First-principles data

At the r²SCAN+rVV10 on rev-vdW-DF2 geometries level, an ordered monolayer of the carboxylic acid C8H8O2 (R-COOH → RCOO* + ½ H2, R = benzyl) on clean ruthenium (0001) surface (3.97 molecules per nm², 2 per cell) (remark: this kind of calculation missed its lab check; such changes were mostly too negative) shows a ΔΦ of -1.33 eV.

According to BEEF-vdW on rev-vdW-DF2 geometries, an ordered monolayer of the phosphonic acid C11H26NO3P (R-PO(OH)2 → RPO3H* + H*, R = 11-aminoundecyl, H* on a surface anion) on clean GaN(101̄0) surface (3.04 molecules per nm², 1 per cell) (remark: this kind of calculation missed its lab check; such changes were mostly too negative; protons moved, so the layer isn't quite the equation's product) has a ΔWF upon coating (vacuum-level offset, band bending not included) of -0.06 eV.

According to rev-vdW-DF2, an ordered monolayer of the carboxylic acid C12H22O2 (R-COOH → RCOO* + ½ H2, R = undec-10-enyl) on clean platinum (111) surface (3.75 molecules per nm², 1 per cell) (remark: this kind of calculation missed its lab check; such changes were mostly too negative) has a ΔΦ of -1.68 eV.

At the r²SCAN+rVV10 on rev-vdW-DF2 geometries level, an ordered monolayer of the thiol C6H6S (R-SH → RS* + H*, R = phenyl, H* on a surface anion) on bare tetragonal SrTiO3(001), SrO-ended (2.2 molecules per nm², 2 per cell) (remark: this kind of calculation missed its lab check; such changes were mostly too negative) shows a ΔWF upon coating (vacuum-level offset, band bending not included) of 2.46 eV.

At the r²SCAN+rVV10 on rev-vdW-DF2 geometries level, an ordered monolayer of the phosphonic acid C6H7O3P (R-PO(OH)2 → RPO3H* + ½ H2, R = phenyl) on bare Cu(110) (3.72 molecules per nm², 1 per cell) (remark: this kind of calculation missed its lab check; such changes were mostly too negative; a thicker slab binds a little more weakly) shows a ΔΦ of -1.05 eV.

According to rev-vdW-DF2, an ordered monolayer of the phosphonic acid C8H19O3P (R-PO(OH)2 → RPO3H* + H*, R = octyl, H* on a surface anion) on bare RuO2(110) (5.1 molecules per nm², 2 per cell) (remark: this kind of calculation missed its lab check; r2SCAN+rVV10's magnetism here may be an artefact; such changes were mostly too negative; not every molecule is bonded to the surface; protons moved, so the layer isn't quite the equation's product; without spin, though the layer may be magnetic) has a ΔΦ of -0.71 eV.

At the rev-vdW-DF2 level, an ordered monolayer of the alcohol C10H5F17O (R-OH → RO* + ½ H2, R = 1H,1H,2H,2H-perfluorodecyl) on clean TiN(100) surface (3.74 molecules per nm², 2 per cell) (remark: this kind of calculation missed its lab check; such changes were mostly too negative) shows a ΔΦ of 1.91 eV.

According to r²SCAN+rVV10 on rev-vdW-DF2 geometries, an ordered monolayer of the phosphonic acid C11H23O3P (R-PO(OH)2 → RPO3H* + H*, R = undec-10-enyl, H* on a surface anion) on clean anatase TiO₂(101) surface (2.58 molecules per nm², 1 per cell) (remark: this kind of calculation missed its lab check; such changes were mostly too negative) has a ΔWF upon coating (vacuum-level offset, band bending not included) of -1.24 eV.

At the optB88-vdW on rev-vdW-DF2 geometries level, an ordered monolayer of the phosphonic acid C11H26NO3P (R-PO(OH)2 → RPO3H* + H*, R = 11-aminoundecyl, H* on a surface anion) on bare wurtzite ZnO(10-10) (2.39 molecules per nm², 2 per cell) (remark: this kind of calculation missed its lab check; such changes were mostly too negative; protons moved, so the layer isn't quite the equation's product) shows a ΔWF upon coating (vacuum-level offset, band bending not included) of -0.09 eV.

At the BEEF-vdW on rev-vdW-DF2 geometries level, an ordered monolayer of the aminosilane C16H21NSi (O-H* + R-SiMe2(NMe2) → O-SiMe2R* + HNMe2, R = biphenyl-4-yl) on OH-saturated 4H-SiC(0001), each outermost Si carrying one OH (2.04 molecules per nm², 1 per cell) (remark: this kind of calculation missed its lab check; on the hexagonally stacked one of this polytype's two terraces; such changes were mostly too negative; the uncoated slab has two close forms, which differ in work function; the reference surface relaxed to a lower form) shows a ΔWF upon coating (vacuum-level offset, band bending not included) of -0.46 eV.

According to rev-vdW-DF2, an ordered monolayer of the thiol C11H22S (R-SH → RS* + ½ H2, R = undec-10-enyl) on bare Ir(111) (4.49 molecules per nm², 2 per cell) (remark: this kind of calculation missed its lab check; such changes were mostly too negative) has a ΔΦ of -1.80 eV.